First-principles data

Q: What does r²SCAN give for Nb8Sn2Ge [C2/m]?
A: The mean interband ε2 from 800 to 2500 nm is 44.

Q: What does r²SCAN give for BaSr2In9 [R-3m, No. 166]?
A: The mean interband ε2 from 800 to 2500 nm is 61.

Q: What does r²SCAN give for silver aluminum sulfide [R-3m, No. 166]?
A: The hole mass (in the ab plane) is 0.65 m_e and the hole mass (along c) is 1.1 m_e.

Q: What does r²SCAN give for HfTi2TaN4 [P2/m, No. 10]?
A: The elastic constant (C44) is 213 GPa, the elastic constant (C55) is 208 GPa, the elastic constant (C66) is 177 GPa, the elastic constant (C15) is -51.2 GPa, the elastic constant (C25) is 54.5 GPa and the elastic constant (C35) is 5.3 GPa.

Task: estimate the r²SCAN result for Ca2CuAuN [P4/mmm, No. 123].
Answer: elastic constant (C11) 134 GPa, elastic constant (C12) 31.5 GPa, elastic constant (C13) 47.4 GPa, elastic constant (C33) 193 GPa, elastic constant (C44) 33.4 GPa and elastic constant (C66) 26.2 GPa

Q: What does r²SCAN give for Nb5IrPt4 [P4/mmm, No. 123]?
A: The electrons per atom (filled shells, Nb 4d) is 4.2, the band centre from the Fermi level (filled shells, Nb 4d) is -2.58 eV, the electrons per atom (filled shells, Ir 5d) is 7.8, the band centre from the Fermi level (filled shells, Ir 5d) is -3.30 eV, the electrons per atom (filled shells, Pt 5d) is 8.8 and the band centre from the Fermi level (filled shells, Pt 5d) is -4.16 eV.

Q: What does r²SCAN+rVV10 give for NiPdTaTe3 [P2_1/m, No. 11]?
A: The field gradient Vzz (Ni) is 2.98 ×10²¹ V/m², the field gradient's asymmetry (Ni) is 0.15, the quadrupole coupling size (Ni) is 11.7 MHz, the highest NQR line (Ni) is 5.87 MHz, the field gradient Vzz (Pd) is -5.22 ×10²¹ V/m² and the field gradient's asymmetry (Pd) is 0.40.

When MgSe (zinc blende, F-43m) is measured, the band gap is 4.05 eV (300 K).
Q: What does HSE06 give for magnesium selenide [R3m, No. 160]?
A: The computed least direct gap is 3.68 eV, the computed band gap with spin-orbit coupling is 3.55 eV and the computed least direct gap with spin-orbit coupling is 3.55 eV.

Task: estimate the r²SCAN shifted to the HSE06 gap result for Zn2AlO2N [Cmc2_1, No. 36].
Answer: refractive index at long wavelengths 1.95, electronic permittivity 3.80, refractive index at 589 nm 2.00, birefringence at long wavelengths 0.012, birefringence at 589 nm 0.016 and Abbe number 23

Task: estimate the r²SCAN+rVV10 result for K3Ba2PaS6 [C2/m].
Answer: hole mass (along a) 1.6 m_e, hole mass (along b) 1.9 m_e and hole mass (normal to the ab plane) 11 m_e

Task: estimate the r²SCAN+rVV10 result for CH6O8P2Pu [P21/c].
Answer: effective density of valence states at 300 K 7.3e+20 per cm³, distance to the next valence band of its spin 0.00 eV and distance to the valence top of the other spin 0.62 eV

Q: What does r²SCAN give for Ba2PdO2F2 [I4/mmm, No. 139]?
A: The site moments (Pd) is 0.09 μB.

Q: What does r²SCAN give for YAuIn2 [P4/mmm, No. 123]?
A: The width of hyperbolic range is 0.00 eV and the mean interband ε2 from 800 to 2500 nm is 32.

Task: estimate the r²SCAN result for FeCo3Al4 [P4/mmm, No. 123].
Answer: absorption of a small sphere in water (400 to 700 nm) 18 μm²/μm³ and absorption of a small sphere in water (700 to 1350 nm) 5.6 μm²/μm³

Q: What does r²SCAN give for ErPt2Si2 [P4/nmm, No. 129]?
A: The wavelength (dip in reflectance) is 450 nm and the reflectance (dip in reflectance) is 36 %.

Q: What does r²SCAN+rVV10 give for Tl3P11 [Cm, No. 8]?
A: The mean electron mass is 0.60 m_e.

Task: estimate the r²SCAN+rVV10 result for GdInCl6 [C2, No. 5].
Answer: electron mass (at 18° from the normal to the bc plane) 34 m_e

Task: estimate the r²SCAN+rVV10 result for Ag3NbTe2Se2 [Cmm2, No. 35].
Answer: bulk modulus 25 GPa

Q: What does r²SCAN give for Rb2LiAlF6 [R-3m, No. 166]?
A: The mean electron mass is 0.53 m_e.

Q: What does HSE06 give for Rb2Ce3O6 [C2/m, No. 12]?
A: The computed band gap is 0.00 eV.

Q: What does r²SCAN give for Ti12CuIn3 [P4/mmm, No. 123]?
A: The volume is 17.8 Å³/atom.

Task: estimate the r²SCAN+U result for NaMgNpCl6 [P-31c].
Answer: field gradient Vzz (Na) 0.025 ×10²¹ V/m², field gradient's asymmetry (Na) 0.00, quadrupole coupling size (Na) 0.062 MHz, highest NQR line (Na) 0.031 MHz, field gradient Vzz (Mg) 0.041 ×10²¹ V/m² and field gradient's asymmetry (Mg) 0.00

Task: estimate the r²SCAN result for ZrZn4 [Imma, No. 74].
Answer: plasma frequency 3.86 eV, rms Fermi velocity 4.80 ×10⁵ m/s, resistivity times mean free path 17.8 ×10⁻¹⁶ Ω m², lowest plasma frequency 3.55 eV, highest plasma frequency 4.13 eV and resistivity times mean free path along best axis 17.2 ×10⁻¹⁶ Ω m²

Q: What does r²SCAN give for LaScRuGe2 [I-4m2, No. 119]?
A: The colour CIELAB (L*) is 76, the colour CIELAB (a*) is 0.00, the colour CIELAB (b*) is 4 and the colour CIELAB (C*) is 4.

Task: estimate the r²SCAN+rVV10 result for C18H22N4O6 [P-1, No. 2].
Answer: shear modulus 6.2 GPa, Young's modulus 16.3 GPa, Poisson ratio 0.32, density 1.51 g/cm³, hydrostatic bulk modulus 13.6 GPa and universal anisotropy index 7.5

Q: What does r²SCAN give for MgInGa2 [P4/mmm, No. 123]?
A: The elastic constant (C11) is 70.6 GPa, the elastic constant (C12) is 48.2 GPa, the elastic constant (C13) is 39.8 GPa, the elastic constant (C33) is 82.9 GPa, the elastic constant (C44) is 14.0 GPa and the elastic constant (C66) is 10.0 GPa.

Task: estimate the r²SCAN+rVV10 result for C10H19NO [P2_1, No. 4].
Answer: shear modulus 6.6 GPa, Young's modulus 16.7 GPa, Poisson ratio 0.27, density 1.21 g/cm³, hydrostatic bulk modulus 11.4 GPa and universal anisotropy index 2.3

Task: estimate the r²SCAN result for LiEu2Pd4Si3 [P-4m2, No. 115].
Answer: net moment 0.00 μB/atom

Task: estimate the r²SCAN result for Sc3ZnN [Cmcm].
Answer: field gradient Vzz (Zn) 6.14 ×10²¹ V/m², field gradient's asymmetry (Zn) 0.02, quadrupole coupling size (Zn) 18.1 MHz, highest NQR line (Zn) 5.43 MHz, field gradient Vzz (N) -0.31 ×10²¹ V/m² and field gradient's asymmetry (N) 0.70

Q: What does r²SCAN give for C5H9N3 [P2_12_12_1, No. 19]?
A: The r2SCAN gap without the coupling is 4.22 eV.

Q: What does r²SCAN+U give for CrTiF6 [P-1]?
A: The Neel temperature is 36 K, the mean field temperature is 56 K, the Curie Weiss temperature is 23 K, the magnon bandwidth is 36 meV, the fastest magnon speed is 2.4 km/s and the slowest magnon speed is 1.1 km/s.

Q: What does r²SCAN+U give for Li4Mn3Fe3Te2O16 [Cm]?
A: The energy above hull is 33 meV/atom, the density is 4.83 g/cm³ and the formation energy with spin-orbit coupling is -1.801 eV/atom.